rVV10 gives MnGeTe<sub>4</sub> in #12 a DOS within ~0.2 eV of E<sub>F</sub> of 0.623 states/eV per atom, a degree of spin polarisation around E<sub>F</sub> of 5.00 %, a VRH shear modulus G of 13.02 GPa, an E<sub>VRH</sub> of 35.33 GPa, a maximum atom-resolved spin moment of 2.892 Bohr magnetons and a VRH Poisson's ratio of 0.357.